In8PAs7 [Pmm2], C substituting for As (site 5 of 5), 1 in 14 by r²SCAN → a 4.246 Å, length of lattice vector b 8.468 Å, length of lattice vector c 12.10 Å, average nearest-neighbor distance at the 4-coordinate dopant site 2.234 Å, relative change in volume per atom -3.377 %
Hf3ZrCo4 [R-3m], neutral Co-on-Hf antisite (site 2 of 2), 32-atom cell by r²SCAN → density of electronic states g(E) within roughly 0.4 eV on either side of the Fermi level 0.426 states/eV per atom, spin polarization near the Fermi level 62.48 %, M_tot per cell 17.26 Bohr magnetons, largest local magnetic moment (spin contribution) 2.174 Bohr magnetons
YCuSTe [P21/c] by HSE → calculated band gap 1.18 eV
Pt6Ni2Al [C2/m] by EAM (force field) → frequency of the lowest Γ-point optical mode (negative values denote imaginary frequencies) 68.03 cm^-1
InBiO2 [R-3m], lead-for-indium substitution (PbIn), sublattice concentration 1/7 by r²SCAN+rVV10+SOC → density of electronic states g(E) within roughly 0.4 eV on either side of the Fermi level 0.127 states/eV per atom
Hf2Zr2N3 [C2/m] by OFR2 (remark: doubtful: it includes the strain energy of another functional's geometry) → formation energy from the elements -1.75 eV/atom
Ca6Cu2N4SO [I4/mmm] by HSE (remark: doubtful: it includes the strain energy of another functional's geometry) → formation energy from the elements -0.96 eV/atom
In4N3P [Pm], neutral native phosphorus interstitial (P_{i}), supercell size: 32 atoms, reference: pure elements by HSE (remark: doubtful: it includes the strain energy of another functional's geometry) → formation energy E_f 2.11 eV
NbPtGe [P-6m2], neutral germanium antisite on the niobium site (GeNb), supercell size: 36 atoms, reference: pure elements by LAK (remark: doubtful: it includes the strain energy of another functional's geometry) → formation energy E_f 2.11 eV
(10-10) TaIrCo surface [P63/mmc], slab thickness = 7.3 Å by vdW-DF-cx (remark: doubtful: it includes the strain energy of another functional's geometry) → E_surf 3.01 J/m²
AcZn2VN4 [I-42m] by BEEF-vdW → hole conductivity effective mass (directional harmonic mean) 0.712 mₑ
(001) VTaO4 surface [P21/c], slab thickness = 7.5 Å by HSE → calculated band gap 2.31 eV
Fe3Co2Ni7 [Pm], Zn substituting for Ni (site 3 of 4), 1 in 14 by HSE (remark: doubtful: it includes the strain energy of another functional's geometry) → ΔE_sub 0.45 eV
(100) ZrTiZnGa surface [I-4m2], slab thickness = 8.3 Å by DFT-LDA (remark: doubtful: it includes the strain energy of another functional's geometry) → E_surf 2.08 J/m²
Ag3SbF12 [P-1], neutral fluorine vacancy (VF) (site 1 of 6), supercell size: 32 atoms, reference: pure elements by r²SCAN+D3(BJ) → formation energy E_f 1.62 eV
Ta4Al5 [I4/mmm] by r²SCAN → V/N 16.3 Å^3/atom
Ga7P3As4 [Imm2], neutral arsenic vacancy (VAs) (site 2 of 4), supercell size: 28 atoms, reference: pure elements by PET-MAD-S 1.6 (machine-learned potential) → formation energy E_f 3.32 eV
(101) Ta2VMo3 surface [P4/mmm], slab thickness = 9.0 Å by DFT-LDA → work function 3.61 eV
Fe2Co3Pd2 [C2/m] by DFT-LDA → net magnetization 1.56 μB per atom
(110) Rb2CuCl2Br2 surface [Cmce], slab thickness = 9.8 Å by PET-OMat-S (machine-learned potential) → E_surf 0.11 J/m²
W3Mo [P4/mmm], neutral tungsten vacancy (VW) (next to 4 Mo and 4 W), 32-atom host supercell by r²SCAN → density of electronic states g(E) within roughly 0.4 eV on either side of the Fermi level 0.479 states/eV per atom
2H-SnS2 [P-3m1], Br substituting for S, 1 in 18 by LAK (remark: doubtful: it includes the strain energy of another functional's geometry) → ΔE_sub 0.34 eV
Mo3W3Si2 [R32] by WC → formation energy from the elements -0.22 eV/atom
SrFeN2 [P21/c], (110) surface, 8.8 Å film by HSE → calculated band gap 0.00 eV